Calculated properties

Compound & Space group & Method & d$_{NN}$(Ba–Ga) [Å] & d$_{NN}$(Ba–In) [Å] \\
\hline
Ba$_{2}$InGa & P4/mmm & DFT-r2SCAN & 3.58 & 3.69 \\